Computed values

Within r²SCAN+rVV10, BaCd2P2 [P-3m1] is found to have an electrons per atom (filled shells, Ba 5p) of 6.0, a band centre from the valence band top (filled shells, Ba 5p) of -13.15 eV, an electrons per atom (filled shells, Cd 4d) of 10, a band centre from the valence band top (filled shells, Cd 4d) of -8.62 eV, an electrons per atom (filled shells, P 3p) of 4.8 and a band centre from the valence band top (filled shells, P 3p) of -2.11 eV. La₃BiSe₆ [Cmc2₁] was studied in r²SCAN+rVV10, where its electrons per atom (filled shells, La 5d) equals 1.8, its electrons per atom (filled shells, La 4f) equals 0.2, its band centre from the valence band top (filled shells, La 4f) equals -1.04 eV, its electrons per atom (filled shells, Bi 6s) equals 1.9, its band centre from the valence band top (filled shells, Bi 6s) equals -10.24 eV and its electrons per atom (filled shells, Bi 6p) equals 2.3. C6H6N4O3Pb [P-1] was studied in r²SCAN+rVV10, where its electrons per atom (filled shells, O 2p) equals 4.8, its band centre from the valence band top (filled shells, O 2p) equals -3.64 eV, its electrons per atom (filled shells, N 2p) equals 3.3, its band centre from the valence band top (filled shells, N 2p) equals -4.26 eV, its electrons per atom (filled shells, H 1s) equals 0.6 and its band centre from the valence band top (filled shells, H 1s) equals -6.42 eV. Within r²SCAN+rVV10, Cs₃AuHF [P2₁/m] is found to have an electrons per atom (filled shells, F 2p) of 5.8 and a band centre from the valence band top (filled shells, F 2p) of -2.86 eV. Within DFT (r2SCAN), Sc₈Ti [I4/mmm] is found to have an electrons per atom (filled shells, Sc 3d) of 1.9, a band centre from the Fermi level (filled shells, Sc 3d) of -0.87 eV, an electrons per atom (filled shells, Ti 3d) of 2.8 and a band centre from the Fermi level (filled shells, Ti 3d) of -0.89 eV. Within DFT (r2SCAN), Zr2Be2Tl [Cmmm] is found to have an electrons per atom (filled shells, Zr 4d) of 2.9, a band centre from the Fermi level (filled shells, Zr 4d) of -1.50 eV, an electrons per atom (filled shells, Tl 6s) of 1.2, a band centre from the Fermi level (filled shells, Tl 6s) of -7.22 eV, an electrons per atom (filled shells, Tl 6p) of 2.2 and a band centre from the Fermi level (filled shells, Tl 6p) of -2.27 eV. CrNiPt₂ [I4/mmm] was studied in DFT (r2SCAN), where its electrons per atom (filled shells, Cr 3d) equals 4.9, its band centre from the Fermi level (filled shells, Cr 3d) equals -2.26 eV, its electrons per atom (filled shells, Ni 3d) equals 8.8, its band centre from the Fermi level (filled shells, Ni 3d) equals -1.89 eV, its electrons per atom (filled shells, Pt 5d) equals 9.0 and its band centre from the Fermi level (filled shells, Pt 5d) equals -3.89 eV. Within DFT (r2SCAN), TaRh₃Ga₂ [P4/mmm] is found to have an electrons per atom (filled shells, Ga 4p) of 2.1 and a band centre from the Fermi level (filled shells, Ga 4p) of -4.58 eV. Within DFT (r2SCAN), MgIn₉Bi₂ [P4/mmm] is found to have an electrons per atom (filled shells, In 5s) of 1.4, a band centre from the Fermi level (filled shells, In 5s) of -4.65 eV, an electrons per atom (filled shells, In 5p) of 1.8, a band centre from the Fermi level (filled shells, In 5p) of -3.48 eV, an electrons per atom (filled shells, Bi 6s) of 1.8 and a band centre from the Fermi level (filled shells, Bi 6s) of -10.65 eV. NbSeS [R3m] was studied in r²SCAN+rVV10, where its electrons per atom (filled shells, Nb 4d) equals 4.0, its electrons per atom (filled shells, Se 4p) equals 4.3, its band centre from the valence band top (filled shells, Se 4p) equals -2.64 eV, its electrons per atom (filled shells, S 3p) equals 4.4 and its band centre from the valence band top (filled shells, S 3p) equals -3.16 eV. Within DFT (r2SCAN), MnFeGe [Pnma] is found to have an electrons per atom (filled shells, Mn 3d) of 5.8, a band centre from the Fermi level (filled shells, Mn 3d) of -2.56 eV, an electrons per atom (filled shells, Fe 3d) of 6.8, a band centre from the Fermi level (filled shells, Fe 3d) of -2.49 eV, an electrons per atom (filled shells, Ge 4s) of 1.5 and a band centre from the Fermi level (filled shells, Ge 4s) of -9.77 eV. Within DFT (r2SCAN), La2Rh4InSb3 [P-4m2] is found to have an electrons per atom (filled shells, In 5s) of 1.1, a band centre from the Fermi level (filled shells, In 5s) of -6.10 eV, an electrons per atom (filled shells, In 5p) of 2.0, a band centre from the Fermi level (filled shells, In 5p) of -3.13 eV, an electrons per atom (filled shells, Sb 5s) of 1.5 and a band centre from the Fermi level (filled shells, Sb 5s) of -10.25 eV. NiGeSe [P21/c] was studied in DFT (r2SCAN), where its electrons per atom (filled shells, Se 4p) equals 4.4 and its band centre from the Fermi level (filled shells, Se 4p) equals -4.05 eV. Within DFT (r2SCAN), Zr6Fe2Cu [Immm] is found to have an electrons per atom (filled shells, Zr 4d) of 3.1, a band centre from the Fermi level (filled shells, Zr 4d) of -1.84 eV, an electrons per atom (filled shells, Fe 3d) of 6.9, a band centre from the Fermi level (filled shells, Fe 3d) of -1.97 eV, an electrons per atom (filled shells, Cu 3d) of 9.6 and a band centre from the Fermi level (filled shells, Cu 3d) of -3.27 eV. MgScAlS₄ [Imma] was studied in DFT (r2SCAN), where its electrons per atom (filled shells, Sc 3d) equals 1.6, its electrons per atom (filled shells, Al 3p) equals 1.5, its electrons per atom (filled shells, S 3p) equals 5.0 and its band centre from the valence band top (filled shells, S 3p) equals -2.11 eV. Ca3ScGa4 [P4/mmm] was studied in DFT (r2SCAN), where its electrons per atom (filled shells, Sc 3d) equals 1.8, its band centre from the Fermi level (filled shells, Sc 3d) equals -1.87 eV, its electrons per atom (filled shells, Ga 4s) equals 1.5, its band centre from the Fermi level (filled shells, Ga 4s) equals -6.03 eV, its electrons per atom (filled shells, Ga 4p) equals 2.6 and its band centre from the Fermi level (filled shells, Ga 4p) equals -1.77 eV. Within DFT (r2SCAN), ordered K₀.₅Na₀.₅OH [I4/mcm] is found to have an electrons per atom (filled shells, K 3p) of 6.0, a band centre from the valence band top (filled shells, K 3p) of -11.87 eV, an electrons per atom (filled shells, O 2p) of 5.2, a band centre from the valence band top (filled shells, O 2p) of -1.40 eV, an electrons per atom (filled shells, H 1s) of 0.3 and a band centre from the valence band top (filled shells, H 1s) of -4.36 eV. Ti₂RhGa₂ [P4/mbm] was studied in DFT (r2SCAN), where its electrons per atom (filled shells, Ga 4p) equals 2.5 and its band centre from the Fermi level (filled shells, Ga 4p) equals -3.08 eV. Within DFT (r2SCAN), Li₃Sc(BO₃)₂ [P2₁/c] is found to have an electrons per atom (filled shells, Sc 3d) of 1.2, a band centre from the valence band top (filled shells, Sc 3d) of -3.01 eV, an electrons per atom (filled shells, B 2p) of 1.0, a band centre from the valence band top (filled shells, B 2p) of -4.18 eV, an electrons per atom (filled shells, O 2p) of 5.1 and a band centre from the valence band top (filled shells, O 2p) of -2.45 eV. BaCo₂AsP [I4mm] was studied in DFT (r2SCAN), where its electrons per atom (filled shells, Ba 5p) equals 6.0, its band centre from the Fermi level (filled shells, Ba 5p) equals -14.04 eV, its electrons per atom (filled shells, Co 3d) equals 8.0, its band centre from the Fermi level (filled shells, Co 3d) equals -2.11 eV, its electrons per atom (filled shells, As 4s) equals 1.7 and its band centre from the Fermi level (filled shells, As 4s) equals -11.71 eV. Y₂Ni₂Ga [Immm] was studied in DFT (r2SCAN), where its electrons per atom (filled shells, Ga 4p) equals 2.6 and its band centre from the Fermi level (filled shells, Ga 4p) equals -2.53 eV. LaBi3S6 [P21/m] was studied in r²SCAN+rVV10, where its electrons per atom (filled shells, La 5d) equals 1.8, its electrons per atom (filled shells, La 4f) equals 0.2, its band centre from the valence band top (filled shells, La 4f) equals -1.56 eV, its electrons per atom (filled shells, Bi 6s) equals 1.9, its band centre from the valence band top (filled shells, Bi 6s) equals -9.97 eV and its electrons per atom (filled shells, Bi 6p) equals 2.2. Within DFT (r2SCAN), AgSc₂S₄ [Fd3̄m] is found to have an electrons per atom (filled shells, Ag 4d) of 9.7, a band centre from the Fermi level (filled shells, Ag 4d) of -3.18 eV, an electrons per atom (filled shells, Sc 3d) of 1.6, an electrons per atom (filled shells, S 3p) of 4.8 and a band centre from the Fermi level (filled shells, S 3p) of -2.10 eV. Within r²SCAN+rVV10, MnGeOSe [P4/nmm] is found to have an electrons per atom (filled shells, Mn 3d) of 5.3, a band centre from the valence band top (filled shells, Mn 3d) of -3.01 eV, an electrons per atom (filled shells, Ge 4s) of 1.7, a band centre from the valence band top (filled shells, Ge 4s) of -6.91 eV, an electrons per atom (filled shells, Ge 4p) of 1.4 and a band centre from the valence band top (filled shells, Ge 4p) of -4.35 eV.